DFT results

In2Ga3PSb4 [R3m] | PBE | formation energy from the elements -0.11 eV atom⁻¹
eta-Fe₂C | PBEsol | net spin moment 1.01 μB/atom [lab value: Fe2C (ε): saturation moment per atom 1.15 μB]
tetragonal Nb₄N₃, (110)-plane biaxial strain: +0.75% | PBE | mean atomic volume 12.1 Å^3/atom
GeBiSbTe₄, 2D sheet | HSE06@PBE | ionization potential (IP) 5.29 eV